DFT results

| crystal | method | result |
|---|---|---|
| Sb(0001)/hexagonal GaN(11-20) stack | r2SCAN+rVV10 | minimum distance across the interface d_min 2.16 angstrom; interface dipole -0.561 eV |
| KF(100)/Cu3NbS4(100) stack | r2SCAN+rVV10 | minimum distance across the interface d_min 1.87 angstrom |
| Ta2AlC(0001)/GaS(0001) stack | r2SCAN+rVV10 | minimum distance across the interface d_min 2.44 angstrom; interface dipole -0.230 eV |
| Pnma Ni3B(001) on Fd-3m C(111), fit 3 | r2SCAN+rVV10 | minimum distance across the interface d_min 1.54 angstrom |
| BaAg5(0001)/BaF2(111) stack | r2SCAN+rVV10 | minimum distance across the interface d_min 2.59 angstrom; interface dipole 0.421 eV |
| Rh(111)/trigonal SiO2(10-10) stack | r2SCAN+rVV10 | minimum distance across the interface d_min 2.12 angstrom |
| Au(110)/Ga2S3(010) stack | r2SCAN+rVV10 | minimum distance across the interface d_min 2.37 angstrom |
| P-3m1 Ta2C(01-11) on Pm-3m BaSnO3(100) | r2SCAN+rVV10 | minimum distance across the interface d_min 1.97 angstrom; interface dipole 1.25 eV |
| Os(10-11)/6H SiC(10-10) stack | r2SCAN+rVV10 | minimum distance across the interface d_min 1.97 angstrom; interface dipole 0.342 eV |
| ZnSb(100)/GaAs(100) stack | r2SCAN+rVV10 | minimum distance across the interface d_min 2.39 angstrom; interface dipole -0.408 eV |
| Ti(10-11)/rhombohedral MoS2(0001) stack | r2SCAN+rVV10 | minimum distance across the interface d_min 2.34 angstrom; interface dipole -0.817 eV |
| Ru(10-10)/SnF4(001) stack | r2SCAN+rVV10 | minimum distance across the interface d_min 2.14 angstrom; interface dipole -2.15 eV |